Calculated properties

crystal  symmetry  method  remark  minimum optical phonon frequency ω_min at the Γ point (imaginary modes negative) [cm^-1]
Y₅SiSe₅  C2/m  SevenNet-l3i5 (machine-learned potential)  -  59.79
MgCu₂SiSSe₃  Cm  PBEsol  -  57.46
Pb4SSe2Te  P4/mmm  PBEsol  -  -42.98
BaPt₃  R3̄m  PET-OMat-S (machine-learned potential)  -  19.63
Ba2Sr2P2O  I4/mmm  SevenNet-l3i5 (machine-learned potential)  -  31.52
TiRh₂Sn  I4/mmm  PET-MAD-S 1.6 (machine-learned potential)  -  108.2
MgRhCoSi  F4̄3m  MACE-MPA-0 (machine-learned potential)  -  201.5
Ti₄Ir₃  P1̄  PBEsol  -  74.07
ordered Cd₀.₄Hg₀.₆S₀.₂Te₀.₈  Cm  PET-MAD-S 1.6 (machine-learned potential)  -  17.79
CaGaI₃  C2/m  PET-OMAD-S (machine-learned potential)  -  22.84
Pd₆Al₅  Immm  PET-OMat-S (machine-learned potential)  -  73.11
Y2AgSe  Cmcm  PET-OMat-S (machine-learned potential)  -  45.94
HfZrCoSi₂  I4̄m2  PBEsol  -  77.19
MnGaSn  I4/mmm  r2SCAN  doubtful  77.02
Pt3Ni2Al  Cmmm  EAM (force field)  -  73.11
Ta₃WMo₂  Cmmm  EAM (force field)  -  109.0
MgSc2Au4In  R-3m  PBEsol  -  54.42
BaMoF₆  R3̄  MACE-MPA-0 (machine-learned potential)  -  31.15
Au₄In₃Sb₃  P3m1  r2SCAN  -  19.60
Zr₂Rh₂Ag  P4/mbm  PBEsol  -  -27.23
Ru₆Pt  C2/m  PBEsol  -  114.1
Pt₂AuAg₈  C2/m  EAM (force field)  -  60.58
BaPd₂GeAs  I4/mmm  PET-OMAD-S (machine-learned potential)  -  64.06
Ag₂CuZn₃  Cmmm  PET-OMat-S (machine-learned potential)  -  32.31
CaPtP  P2₁3  PBEsol  -  68.12
CoZnSn  Ama2  MACE-MPA-0 (machine-learned potential)  -  78.52
GaB₂P₂Sb  P3m1  PBEsol  -  83.38
Zr2TiCu  P4/mmm  PBEsol  -  115.2
Pt4NiGa  Cmmm  PET-OMat-S (machine-learned potential)  -  84.09
TaW₃Mo₈  Immm  PET-MAD-S 1.6 (machine-learned potential)  -  114.5
GaAlNP  P3m1  PBEsol  -  109.2
Mn₃Ni₂  P4/mmm  PBEsol  doubtful  82.52